Simulation summary

| Formula | Symmetry | System | Theory | Remark | Zirconium-91 principal hyperfine coupling (smallest in magnitude) [MHz] | ⁹¹Zr principal hyperfine coupling constant of intermediate magnitude [MHz] | ⁹¹Zr principal hyperfine coupling constant of largest magnitude [MHz] |
|---|---|---|---|---|---|---|---|
| monoclinic ZrO2 | - | Te_O defect, charge -1, spin 1/2, on the O site with 3 Zr at a mean 2.09 Å, about C1 symmetry, nucleus: Zr with 7 O at 2.06 to 2.26 Å, 3.22 Å from the atom with the most spin | HSE06 | hardly checked against measurements for such a metal; much of the isotropic part may be the PAW potential's error; the isotropic part is numerically unsure by about 3 MHz; the orbital term is left out, and may be large; the isotropic part lacks core polarization | 4.78 | 7.12 | 8.20 |
| HfZrO4 | Pc | W on Hf's site next to Y on Hf's site, polar orthorhombic phase, Hf and Zr in alternate (001) planes, charge -1, spin 1, about C1 symmetry, nucleus: Zr with 7 O at 2.04 to 2.31 Å, 3.43 Å from the atom with the most spin | HSE06 | hardly checked against measurements for such a metal; the isotropic part is numerically unsure by about 3 MHz; the isotropic part lacks core polarization | -4.63 | -5.10 | -6.22 |
| monoclinic HfO2 | P21/c | Zr on Hf's site next to a vacancy of O, charge -1, spin 1/2, on the O site with 4 Hf at a mean 2.20 Å, about C1 symmetry, nucleus: Zr with 6 O at 2.12 to 2.28 Å, part of the defect and with the most spin | HSE06 | hardly checked against measurements for such a metal; much of the isotropic part may be the PAW potential's error; the isotropic part is numerically unsure by about 3 MHz; the orbital term is left out, and may be large; the isotropic part lacks core polarization | 22.4 | 45.4 | 67.7 |
| alpha-quartz SiO2 | - | Zr_Si–Hf_Si center, charge -1, spin 1/2, about C1 symmetry, nucleus: Zr with 4 O at 1.97 to 2.00 Å, part of the defect and with the most spin | HSE06 | hardly checked against measurements for such a metal; a lower, rearranged state exists; much of the isotropic part may be the PAW potential's error; the isotropic part is numerically unsure by about 3 MHz; the orbital term is left out, and may be large; the isotropic part lacks core polarization | -201 | -211 | -243 |